compound; symmetry; system; method; result
MgVN2; R-3m, rhombohedral; FM spin arrangement; DFT (PBEsol); "stiffness matrix element C13 118.1 GPa; stiffness matrix element C33 465.6 GPa; stiffness matrix element C44 150.5 GPa; maximum site-projected spin moment 0.218 Bohr magnetons; polycrystalline Poisson's ratio ν (Hill average) 0.202; longitudinal acoustic velocity (polycrystalline average) 9.750 km s⁻¹"
WMn2Ge; P4/mmm, tetragonal; -; rSCAN; "stiffness matrix element C13 173.2 GPa; stiffness matrix element C33 469.1 GPa; stiffness matrix element C44 81.37 GPa; polycrystalline Poisson's ratio ν (Hill average) 0.324; longitudinal acoustic velocity (polycrystalline average) 5.822 km s⁻¹; polycrystalline transverse sound velocity 2.971 km s⁻¹"
BaTl2Se2O8; R-3m; -; HISS+SOC; "stiffness matrix element C13 16.78 GPa; stiffness matrix element C33 41.04 GPa; stiffness matrix element C44 9.89 GPa; polycrystalline Poisson's ratio ν (Hill average) 0.418; longitudinal acoustic velocity (polycrystalline average) 2.319 km s⁻¹; polycrystalline transverse sound velocity 0.869 km s⁻¹"
SrCuMnGe2; I-4m2, tetragonal; -; r2SCAN meta-GGA; "stiffness matrix element C13 44.96 GPa; stiffness matrix element C33 127.0 GPa; stiffness matrix element C44 55.08 GPa; maximum site-projected spin moment 3.910 Bohr magnetons; atomic orbital magnetic moment (most magnetic element) 0.012 Bohr magnetons; polycrystalline Poisson's ratio ν (Hill average) 0.221"
LaTlTe2; R-3m, rhombohedral; -; DFT (PBEsol); "stiffness matrix element C13 25.31 GPa; stiffness matrix element C33 49.17 GPa; stiffness matrix element C44 27.49 GPa; polycrystalline Poisson's ratio ν (Hill average) 0.267; longitudinal acoustic velocity (polycrystalline average) 2.861 km s⁻¹; polycrystalline transverse sound velocity 1.612 km s⁻¹"
Al6Ge5; R-3c, rhombohedral; -; r2SCAN meta-GGA; "stiffness matrix element C13 35.12 GPa; stiffness matrix element C33 178.0 GPa; stiffness matrix element C44 42.78 GPa; polycrystalline Poisson's ratio ν (Hill average) 0.227; longitudinal acoustic velocity (polycrystalline average) 5.991 km s⁻¹; polycrystalline transverse sound velocity 3.560 km s⁻¹"
La2InGaC2O2; P3m1; -; DFT (PBEsol); "stiffness matrix element C13 89.53 GPa; stiffness matrix element C33 171.5 GPa; stiffness matrix element C44 62.36 GPa; polycrystalline Poisson's ratio ν (Hill average) 0.294; longitudinal acoustic velocity (polycrystalline average) 5.572 km s⁻¹; polycrystalline transverse sound velocity 3.008 km s⁻¹"
Ta2Mn; I4/mmm, tetragonal; -; HSE06 hybrid DFT; "stiffness matrix element C13 146.6 GPa; stiffness matrix element C33 416.8 GPa; stiffness matrix element C44 133.3 GPa; polycrystalline Poisson's ratio ν (Hill average) 0.257; longitudinal acoustic velocity (polycrystalline average) 5.317 km s⁻¹; polycrystalline transverse sound velocity 3.039 km s⁻¹"
3R-CaGe2; -; -; DFT (PBEsol); "stiffness matrix element C13 25.87 GPa; stiffness matrix element C33 116.5 GPa; stiffness matrix element C44 41.41 GPa; polycrystalline Poisson's ratio ν (Hill average) 0.202; longitudinal acoustic velocity (polycrystalline average) 5.008 km s⁻¹; polycrystalline transverse sound velocity 3.060 km s⁻¹"
BeCdHgTe3; P3m1, trigonal; -; DFT (PBEsol); "stiffness matrix element C13 31.38 GPa; stiffness matrix element C33 88.40 GPa; stiffness matrix element C44 15.98 GPa; polycrystalline Poisson's ratio ν (Hill average) 0.331; longitudinal acoustic velocity (polycrystalline average) 3.252 km s⁻¹; polycrystalline transverse sound velocity 1.633 km s⁻¹"
NaAlTe2; P-3m1, trigonal; -; DFT-LDA; "stiffness matrix element C13 19.48 GPa; stiffness matrix element C33 62.91 GPa; stiffness matrix element C44 18.94 GPa; polycrystalline Poisson's ratio ν (Hill average) 0.264; longitudinal acoustic velocity (polycrystalline average) 3.812 km s⁻¹; polycrystalline transverse sound velocity 2.160 km s⁻¹"
Ba2Fe2OSe2H2; I4/mmm, tetragonal; -; r2SCAN meta-GGA; "stiffness matrix element C13 39.11 GPa; stiffness matrix element C33 64.95 GPa; stiffness matrix element C44 39.06 GPa; maximum site-projected spin moment 3.465 Bohr magnetons; polycrystalline Poisson's ratio ν (Hill average) 0.264; longitudinal acoustic velocity (polycrystalline average) 4.370 km s⁻¹"
FePt5; P4/mmm, tetragonal; -; DFT (PBEsol); "stiffness matrix element C13 211.1 GPa; stiffness matrix element C33 350.1 GPa; stiffness matrix element C44 84.17 GPa; maximum site-projected spin moment 2.882 Bohr magnetons; polycrystalline Poisson's ratio ν (Hill average) 0.361; longitudinal acoustic velocity (polycrystalline average) 4.362 km s⁻¹"
MoCo7; P-6m2, hexagonal; -; DFT-LDA; "stiffness matrix element C13 168.1 GPa; stiffness matrix element C33 538.7 GPa; stiffness matrix element C44 123.1 GPa; maximum site-projected spin moment 1.433 Bohr magnetons; spin-orbit-induced magnetic anisotropy energy (positive for an easy axis) -0.001 meV/atom; MAE per unit volume (positive for easy-axis anisotropy) -0.016 MJ/m³"
B2S3; P3121, trigonal; -; DFT (PBEsol); "stiffness matrix element C13 12.86 GPa; stiffness matrix element C33 43.81 GPa; stiffness matrix element C44 27.01 GPa; polycrystalline Poisson's ratio ν (Hill average) 0.185; longitudinal acoustic velocity (polycrystalline average) 5.217 km s⁻¹; polycrystalline transverse sound velocity 3.244 km s⁻¹"
InSH; P-6m2; on the lattice of ScSH; DFT (PBEsol); "stiffness matrix element C13 152.2 GPa; stiffness matrix element C33 283.4 GPa; stiffness matrix element C44 16.97 GPa; polycrystalline Poisson's ratio ν (Hill average) 0.450; longitudinal acoustic velocity (polycrystalline average) 5.577 km s⁻¹; polycrystalline transverse sound velocity 1.690 km s⁻¹"